Computed values

low-density amorphous InGaZnO₄ (5.53 g/cm³), O atom (bonded to 1 In, 1 Ga and 1 Zn at 1.89 to 2.10 Å), defect-free quenched configuration #2; LAK on r2SCAN geometries (remark: such values missed their lab check; a learned potential made the glass; the sign means little, as η is near 1); ¹⁷O C_Q 3.54 MHz
amorphous In-Ga-Zn oxide (In:Ga:Zn = 3:1:2), O atom (bonded to 2 In and 1 Ga; 3.57 Å from the defect) at interstitial H (charge -1; as a hydroxyl; nearest metals Ga at 2.5 Å, In at 2.8 Å, Zn at 2.8 Å, Zn at 3.2 Å and Ga at 3.3 Å); LAK on r2SCAN geometries (remark: such values missed their lab check; a learned potential made the glass; it may ionize in a larger cell; metals trap two of the electrons, and in HSE06 such forms are almost never as stable as charge +1); ¹⁷O C_Q 3.60 MHz
CH₃CHCHC(CH₃)O on the Co/Si-terminated (100) surface of CoSi; optB88-vdW//rev-vdW-DF2 (remark: the same calculation in rev-vdW-DF2 missed its lab check on binding energies); harmonic Gibbs free energy of adsorption at 10 Pa and 200 °C -0.71 eV; harmonic Gibbs free energy of adsorption at 10 Pa and 300 °C -0.40 eV; harmonic Gibbs free energy of adsorption at 10 Pa and 400 °C -0.10 eV
carbon-depositing step CCCCC* → CCCC* + C* on the (111) face of iridium; rev-vdW-DF2; breaking C–C bond length in the transition state 2.06 angstrom; ν_imag of the transition state (magnitude, slab frozen) 375 cm-1; Bader charge on the adsorbate in the transition state (net) -1.15 e; E_ZPE(TS) − E_ZPE(IS) -0.06 eV
an isolated pair of neutral Ne and Pt atoms, lowest electronic state found, head-on collision, by centre-of-mass energy; scalar-relativistic PBE0 (remark: not checked against measurements); classical turning point at 300 eV 0.740 angstrom; classical turning point at 1000 eV 0.524 angstrom; classical turning point at 3000 eV 0.3585 angstrom
ordered Hf₀.₅Zr₀.₅O₂ [Pc], O vacancy (VO), polar orthorhombic phase, Hf and Zr in alternate (001) planes, charge +1, spin 1/2, on the O site with 1 Hf and 2 Zr at a mean 2.11 Å, about C1 symmetry, nucleus: O with 2 Hf at 2.05 to 2.14 Å and 1 Zr at 2.13 Å, 3.21 Å from the atom with the most spin; HSE06; ¹⁷O HFC principal value Aii (lowest in magnitude) -6.35 MHz; oxygen-17 hyperfine interaction tensor eigenvalue with the middle absolute value -6.40 MHz; ¹⁷O A-tensor eigenvalue of largest magnitude -18.4 MHz; core spin-polarisation contribution to A_iso(¹⁷O) 2.99 MHz
rock-salt-structured MgO with Mg-site Be substitution (2 in 16 f.u.), one quasi-random cell, (001) film clamped to the lattice of TiN, space group P1, pseudocubic axes a ≤ b, single domain at 0 K and fixed strain; LDA (remark: the same calculation in r2SCAN+rVV10 missed its lab check; r2SCAN+rVV10 misses the rise in permittivity seen in real (Be,Mg)O films); directionally averaged static relative permittivity εr 10.0; through-thickness static relative permittivity 9.07; zero-frequency relative permittivity along a 10.2; zero-frequency dielectric constant for E ∥ b 10.8; static permittivity parallel to the c axis 9.07
amorphous In-Ga oxide (In:Ga = 3:1), O atom (bonded to 3 In and 1 Ga; 3.50 Å from the defect) at an O vacancy holding one H (charge +1; as H on metal; the missing O was bonded to 1 In and 2 Ga; nearest metals Ga at 2.1 Å, In at 2.3 Å, Ga at 2.7 Å, Ga at 3.3 Å and In at 3.5 Å); LAK on r2SCAN geometries (remark: such values missed their lab check; a learned potential made the glass); ¹⁷O C_Q -2.40 MHz
single V adatom on free-standing monolayer h-BN containing a B monovacancy with its 3 edge atoms substituted by O, relaxed adsorbed position, 71 atoms per periodic cell of the sheet; HSE06+rVV10 on r2SCAN+rVV10 geometries; E_HOMO − E_vac (atom side) -3.13 eV; lowest unoccupied level relative to vacuum on the atom side -1.81 eV
tungsten-doped R3m InGaZnO₄ with a dopant concentration of 3.1×10²¹ cm⁻³ (25% of the gallium sites), crystal with Ga and Zn in separate layers, periodic array of neutral dopants, at the undoped r2SCAN lattice, site symmetry m; r2SCAN (remark: not checked against measurements; another form is close in energy, and other methods may prefer it); mean nearest-neighbour distance of tungsten 2.018 angstrom; minimum nearest-neighbour distance of W 1.907 angstrom; length of the longest bond between tungsten and its nearest neighbours 2.057 angstrom; W offset from the regular lattice position 0.29 angstrom; magnetic moment per dopant atom 2.6 Bohr magnetons; ⟨dNN⟩ of the replaced atom in the pure host 1.932 angstrom
TaC [Fm-3m], migration of the Mo interstitial; r2SCAN; net atomic charge of Mo from Bader analysis, lowest-energy state 0.64 e; μ(Mo) in the lowest-energy state 0.0 Bohr magnetons; ground-state relaxation volume 26.6 Å3; nearest molybdenum-carbon separation in the lowest-energy state 1.99 angstrom; nearest molybdenum-tantalum separation in the lowest-energy state 2.23 angstrom
reaction MoO₂F₂(g) → MoO₂F(g) + F(g); B2GP-PLYP-D3(BJ)//ωB97X-D3(BJ) (remark: not checked against measurements); BDE at 0 K 5.69 eV